Simulation summary

crystal & functional & remark & result \\
\hline
Si_1 on Ni(100) & transition-state theory on RPBE & the same calculation in r2SCAN+rVV10 missed its lab check on barriers & surface-diffusion hop rate per path, lowest-barrier direction, 25 °C 0.00025 s⁻¹; surface-diffusion hop rate per path, lowest-barrier direction, 100 °C 0.52 s⁻¹; surface-diffusion hop rate per path, lowest-barrier direction, 250 °C 3100 s⁻¹; surface-diffusion hop rate per path, lowest-barrier direction, 400 °C 380000 s⁻¹ \\
Ru/Au(111) (single adatom, 3% biaxial tensile strain) & transition-state theory on PBEsol with r2SCAN+rVV10's prefactor & not checked against measurements; the adatom is metastable, as it's lower once it enters or rearranges the surface & surface-diffusion hop rate per path, lowest-barrier direction, 25 °C 2.4e+10 s⁻¹; surface-diffusion hop rate per path, lowest-barrier direction, 100 °C 6.3e+10 s⁻¹ \\
a single Pt adatom on Al(111) under 3% of biaxial compression & transition-state theory on PBEsol with r2SCAN+rVV10's prefactor & not checked against measurements; only a scale, as the barrier is under 3 kT & surface-diffusion hop rate per path, lowest-barrier direction, 100 °C 1.4e+11 s⁻¹; surface-diffusion hop rate per path, lowest-barrier direction, 250 °C 3.1e+11 s⁻¹; surface-diffusion hop rate per path, lowest-barrier direction, 400 °C 4.9e+11 s⁻¹ \\
W/Ta(110) (single adatom, 1.5% biaxial tensile strain) & transition-state theory on RPBE with r2SCAN+rVV10's prefactor & not checked against measurements & surface-diffusion hop rate per path, lowest-barrier direction, 25 °C 0.029 s⁻¹; surface-diffusion hop rate per path, lowest-barrier direction, 100 °C 18 s⁻¹; surface-diffusion hop rate per path, lowest-barrier direction, 250 °C 28000 s⁻¹; surface-diffusion hop rate per path, lowest-barrier direction, 400 °C 1.6e+06 s⁻¹ \\
a single H adatom on bare NiSi(010), in the setting Pnma, whose b is the shortest axis & transition-state theory on rev-vdW-DF2 with r2SCAN+rVV10's prefactor & the same calculation in r2SCAN+rVV10 missed its lab check on barriers; probably depends on the cell's size; the thin slab distorts; the surface is metastable, as it has a lower form & surface-diffusion hop rate per path, lowest-barrier direction, 25 °C 930 s⁻¹; surface-diffusion hop rate per path, lowest-barrier direction, 100 °C 100000 s⁻¹; surface-diffusion hop rate per path, lowest-barrier direction, 250 °C 2.1e+07 s⁻¹; surface-diffusion hop rate per path, lowest-barrier direction, 400 °C 4.2e+08 s⁻¹ \\
a single H adatom on monolayer 1T-SnS2 & transition-state theory on HSE06//r2SCAN+rVV10 with r2SCAN+rVV10's prefactor & the same calculation in r2SCAN+rVV10 missed its lab check on barriers; the program warned about an electronic state; may depend on the cell and k-mesh & surface-diffusion hop rate per path, lowest-barrier direction, 25 °C 9.9e+06 s⁻¹; surface-diffusion hop rate per path, lowest-barrier direction, 100 °C 1.5e+08 s⁻¹; surface-diffusion hop rate per path, lowest-barrier direction, 250 °C 3.6e+09 s⁻¹; surface-diffusion hop rate per path, lowest-barrier direction, 400 °C 2.1e+10 s⁻¹ \\
a single Ni adatom on Rh(111) under 1.5% of biaxial tension & transition-state theory on PBEsol & not checked against measurements & surface-diffusion hop rate per path, lowest-barrier direction, 25 °C 5.2e+09 s⁻¹; surface-diffusion hop rate per path, lowest-barrier direction, 100 °C 1.8e+10 s⁻¹; surface-diffusion hop rate per path, lowest-barrier direction, 250 °C 7.7e+10 s⁻¹ \\
single Al adatom on Co(0001) with both in-plane lattice constants reduced by 1.5% & transition-state theory on RPBE & not checked against measurements; only a scale, as the barrier is under 3 kT & surface-diffusion hop rate per path, lowest-barrier direction, 25 °C 4.8e+11 s⁻¹; surface-diffusion hop rate per path, lowest-barrier direction, 100 °C 6.4e+11 s⁻¹; surface-diffusion hop rate per path, lowest-barrier direction, 250 °C 9e+11 s⁻¹; surface-diffusion hop rate per path, lowest-barrier direction, 400 °C 1.1e+12 s⁻¹ \\
a single Mo adatom on one layer of pseudomorphic Ru on W(110) & transition-state theory on r2SCAN+rVV10 with PBEsol's prefactor & not checked against measurements; a lower route may have been missed; the slab's magnetism may be an artefact; the clean slab's structure differs between functionals; the added element's arrangement is assumed & surface-diffusion hop rate per path, lowest-barrier direction, 25 °C 1.0 s⁻¹; surface-diffusion hop rate per path, lowest-barrier direction, 100 °C 340 s⁻¹; surface-diffusion hop rate per path, lowest-barrier direction, 250 °C 260000 s⁻¹; surface-diffusion hop rate per path, lowest-barrier direction, 400 °C 1e+07 s⁻¹ \\
single Pt adatom on clean NiAl(110) & transition-state theory on r2SCAN+rVV10 & this method missed its lab check on barriers & surface-diffusion hop rate per path, lowest-barrier direction, 25 °C 1100 s⁻¹; surface-diffusion hop rate per path, lowest-barrier direction, 100 °C 77000 s⁻¹; surface-diffusion hop rate per path, lowest-barrier direction, 250 °C 1e+07 s⁻¹; surface-diffusion hop rate per path, lowest-barrier direction, 400 °C 1.6e+08 s⁻¹ \\
a single Co adatom on Ru(0001) with Ag in a quarter of its top layer & transition-state theory on RPBE with PBEsol's prefactor & not checked against measurements; the added element's arrangement is assumed & surface-diffusion hop rate per path, lowest-barrier direction, 25 °C 2.8e-05 s⁻¹; surface-diffusion hop rate per path, lowest-barrier direction, 100 °C 0.080 s⁻¹; surface-diffusion hop rate per path, lowest-barrier direction, 250 °C 710 s⁻¹; surface-diffusion hop rate per path, lowest-barrier direction, 400 °C 110000 s⁻¹ \\
a single Ag adatom on Cu(100) under 1.5% of biaxial compression & transition-state theory on PBEsol with r2SCAN+rVV10's prefactor & not checked against measurements & surface-diffusion hop rate per path, lowest-barrier direction, 25 °C 150000 s⁻¹; surface-diffusion hop rate per path, lowest-barrier direction, 100 °C 4.1e+06 s⁻¹; surface-diffusion hop rate per path, lowest-barrier direction, 250 °C 1.8e+08 s⁻¹; surface-diffusion hop rate per path, lowest-barrier direction, 400 °C 1.5e+09 s⁻¹ \\
Nb_1 on Ag(111) & transition-state theory on RPBE with r2SCAN+rVV10's prefactor & the same calculation in r2SCAN+rVV10 missed its lab check on barriers; only a scale, as the barrier is under 3 kT & surface-diffusion hop rate per path, lowest-barrier direction, 25 °C 8.1e+11 s⁻¹; surface-diffusion hop rate per path, lowest-barrier direction, 100 °C 9e+11 s⁻¹; surface-diffusion hop rate per path, lowest-barrier direction, 250 °C 1e+12 s⁻¹; surface-diffusion hop rate per path, lowest-barrier direction, 400 °C 1.1e+12 s⁻¹ \\
a single Mn adatom on bare RuAl(110) & transition-state theory on r2SCAN+rVV10 with rev-vdW-DF2's prefactor & this method missed its lab check on barriers; the program warned about an electronic state; the slab's magnetism may be an artefact & surface-diffusion hop rate per path, lowest-barrier direction, 25 °C 710 s⁻¹; surface-diffusion hop rate per path, lowest-barrier direction, 100 °C 68000 s⁻¹; surface-diffusion hop rate per path, lowest-barrier direction, 250 °C 1.3e+07 s⁻¹; surface-diffusion hop rate per path, lowest-barrier direction, 400 °C 2.3e+08 s⁻¹ \\
V monomer on Hf(0001) & transition-state theory on r2SCAN+rVV10 with PBEsol's prefactor & this method missed its lab check on barriers; the slab's magnetism may be an artefact & surface-diffusion hop rate per path, lowest-barrier direction, 25 °C 4.3e+10 s⁻¹ \\
Pb_1 on Pd(111) & transition-state theory on r2SCAN+rVV10 with PBEsol's prefactor & this method missed its lab check on barriers; the slab's magnetism may be an artefact & surface-diffusion hop rate per path, lowest-barrier direction, 25 °C 1.5e+10 s⁻¹; surface-diffusion hop rate per path, lowest-barrier direction, 100 °C 3.6e+10 s⁻¹ \\
single Ag adatom on Pt(111) with both in-plane lattice constants reduced by 1.5% & transition-state theory on r2SCAN+rVV10 & not checked against measurements; the program warned about an electronic state & surface-diffusion hop rate per path, lowest-barrier direction, 25 °C 1.8e+10 s⁻¹; surface-diffusion hop rate per path, lowest-barrier direction, 100 °C 4.4e+10 s⁻¹ \\
Cu monomer on V(110) & transition-state theory on r2SCAN+rVV10 with PBEsol's prefactor & this method missed its lab check on barriers; the slab's magnetism may be an artefact & surface-diffusion hop rate per path, lowest-barrier direction, 25 °C 8.2e+08 s⁻¹; surface-diffusion hop rate per path, lowest-barrier direction, 100 °C 3.8e+09 s⁻¹; surface-diffusion hop rate per path, lowest-barrier direction, 250 °C 2.1e+10 s⁻¹; surface-diffusion hop rate per path, lowest-barrier direction, 400 °C 5.5e+10 s⁻¹ \\
Ag adatom on graphene, biaxial tensile strain ε = 3%, single-adatom limit & transition-state theory on PBEsol & the same calculation in r2SCAN+rVV10 missed its lab check on barriers; the prefactor is assumed, and may be tenfold off; only a scale, as the barrier is under 3 kT & surface-diffusion hop rate per path, lowest-barrier direction, 25 °C 3.6e+12 s⁻¹; surface-diffusion hop rate per path, lowest-barrier direction, 100 °C 5e+12 s⁻¹; surface-diffusion hop rate per path, lowest-barrier direction, 250 °C 8e+12 s⁻¹; surface-diffusion hop rate per path, lowest-barrier direction, 400 °C 1.1e+13 s⁻¹ \\